Simulation summary

compound & symmetry & theory & remark & net magnetization [μB/atom] \\
\hline
Sr$_{2}$Cr$_{2}$F$_{10}$·H$_{2}$O & #64 & r²SCAN+U & the magnetic order is undecided & 0.00 \\
BaMg$_{2}$Pt intermetallic & #63 & r²SCAN+rVV10 & - & 0.00 \\
Be$_{16}$Ge$_{15}$BiAs$_{32}$ & #81 & r²SCANh & - & 0.00 \\
Sr$_{3}$B$_{6}$O$_{11}$F$_{2}$ & #4 & r²SCAN & - & 0.00 \\